First-principles data

Li4C2S5O (space group P1) was studied in DFT-PBEsol, where its D_calc equals 1.758 g/cm³, its average distance from each atom to its closest neighbor equals 1.787 Å, its a-axis length equals 5.544 Å, its lattice parameter b equals 5.856 Å, its c-axis lattice parameter equals 7.780 Å and its average O nearest-neighbor distance equals 1.262 Å.
Within vdW-DF, TiSnS₄ (space group #10) is found to have an enthalpy of formation of -0.96 eV/atom.
A substitutional Cu impurity at the Pd site in PdAu (space group #166) (1 in every 16 substituted) was studied in MACE-MPA-0 (machine-learned potential), where its substitution energy equals -0.06 eV.
Within LAK, a neutral Si vacancy (site 3 of 8) in GeSi₂ (space group #156) (Ge-rich environment, 48 atoms per supercell) (remark: doubtful: it includes the strain energy of another functional's geometry) is found to have a formation energy E_f of 3.78 eV.
HfZrO4 (space group C2/m) was studied in DFT-PBE, where its a-axis length equals 11.95 Å, its lattice parameter b equals 3.603 Å, its c-axis lattice parameter equals 6.241 Å, its D_calc equals 8.377 g/cm³ and its lattice angle β of the conventional cell equals 100.0 deg.
Al₂CTe (space group #160) was studied in SevenNet-l3i5 (machine-learned potential), where its GH equals 27.08 GPa, its VRH Young's modulus equals 71.51 GPa, its elastic stiffness c11 equals 140.2 GPa, its elastic stiffness c12 equals 59.53 GPa, its elastic stiffness c13 equals 24.17 GPa and its elastic stiffness c33 equals 113.0 GPa.
InGaB₆N₄P₄ (space group #8) was studied in PET-OMAD-S (machine-learned potential), where its bulk elastic modulus equals 136 GPa.
A two-dimensional structure of InAlS₃ (space group #8) (2 ML) was studied in revPBE+D3 (remark: doubtful), where its VBM depth below vacuum equals 6.53 eV.